DFT results

Within ωB97X-D3(BJ), the prereaction complex for gas-phase formation of Ti(CH3S)I3 and HI from TiI4 and CH3SH by protonolysis (singlet spin state) is found to have a d(Ti–I) for the bond broken by the reaction of 2.55 Å, a Ti-I MBO (bond broken on reaction) of 1.20, a d(H–S) for the bond broken by the reaction of 1.34 Å, a H-S MBO (bond broken on reaction) of 0.94, a Ti-S internuclear distance for the bond formed in going from reactants to products of 2.62 Å and a Mayer bond order of the Ti–S bond formed in the reaction of 0.51.
Within ωB97X-D3(BJ), the transition state of the gas-phase ligand exchange HfI4 + TiCl4 → HfClI3 + TiCl3I (singlet path, step 2 of 2) is found to have a Ti-I internuclear distance for the bond formed in going from reactants to products of 2.55 Å and a Mayer bond order of the Ti–I bond formed in the reaction of 1.12.